Calculated properties

compound  space group  case  theory  remark  magnetic moment [μB/atom]
Rh$_{2}$Co$_{8}$Pt  No. 12  -  DFT-HSE06  doubtful: the run may have ended in a false, metastable or unconverged electronic or spin state  1.67
CoIn  P6/mmm  (10-10) surface, 10.4 Å film  DFT-HSE06  -  0.87
Cr$_{2}$AlC  No. 160  (11$\bar{2}$0) surface plane, 5.6 Å film  HISS  -  1.25
Ba$_{3}$CaRu$_{4}$O$_{12}$  No. 38  -  MS-PBEl  doubtful  0.39
TiIrCoSi  No. 216  -  HSE12s  not the ground state  0.50
Ni$_{7}$Al  No. 139  -  DFT-HSE06  -  0.62
NiPSe$_{3}$  No. 148  two-dimensional (2D) nanosheet, 2 layers  TM  not the ground state  0.40
CoPt$_{2}$Ni$_{4}$  No. 12  -  DFT-PBEsol  -  0.73
BaVNiAs2  I-4m2  -  SOGGA  -  0.21
CaIr$_{2}$O$_{6}$  No. 162  (10$\bar{1}$1) surface plane, 9.9 Å film  DFT-PBEsol  -  0.14
VNbO$_{4}$  No. 35  (100) surface plane, 9.9 Å film  GAM  -  0.26
K$_{2}$NiO$_{2}$  No. 139  (110) surface plane, 5.5 Å film  DFT-r2SCAN  -  0.40
Co$_{3}$Pt$_{4}$Ni  No. 139  (100) surface plane, 9.4 Å film  AM05  -  1.03
CoNiCu6  P3m1  (11-20) surface, 6.2 Å film  DFT-PBEsol  -  0.26
Sc$_{4}$CoNi$_{3}$  No. 123  (110) surface plane, 8.8 Å film  DFT-HSE06  -  0.12
MgCu$_{2}$Zn$_{3}$O$_{6}$  No. 157  -  r²SCAN+D3(BJ)  -  0.17
Fe2PtNi  R-3m  -  DFT-r2SCAN  -  1.72
Co$_{2}$Pt$_{2}$Cu  No. 44  (010) surface plane, 3.6 Å film  HISS  -  1.00
VMnFeCo  F-43m  -  DFT-PBEsol  doubtful  1.19
Fe$_{4}$Zn$_{3}$  No. 139  (101) surface plane, 8.6 Å film  BEEF-vdW  -  1.33
TiNi8  I4/mmm  (100) surface, 3.7 Å film  DFT-PBEsol  -  0.47
FeCo$_{3}$  No. 166  (11$\bar{2}$0) surface plane, 7.4 Å film  DFT-PBEsol  -  1.90
Ni$_{3}$Cu  No. 44  -  DFT (LDA)  -  0.39
D022 VPt$_{3}$  -  (100) surface plane, 7.7 Å film  DFT-r2SCAN  -  0.29
KSr$_{2}$RuO$_{5}$  No. 71  (100) surface plane, 7.7 Å film  DFT-r2SCAN  not the ground state  0.33
TiAu  -  slab cut parallel to the (100) plane, about 14 Å thick, with Ag for the outermost Au  DFT-HSE06  -  0.71
TiMnIrZn  No. 216  (110) surface plane, 8.5 Å film  DFT (LDA)  -  0.66
Rb$_{2}$MnF$_{5}$  No. 123  -  TM  not the ground state  0.50
CoAl  No. 156  (11$\bar{2}$0) surface plane, 5.3 Å film  DFT-PBEsol  -  0.58
CuCoAl  No. 189  -  DFT-r2SCAN  -  0.32
Mn$_{2}$AgAl$_{3}$  No. 123  (110) surface plane, 7.8 Å film  DFT-HSE06  -  1.17
MnPt$_{2}$Al  -  slab cut parallel to the (110) plane, about 12 Å thick  DFT-r2SCAN  not the ground state  1.11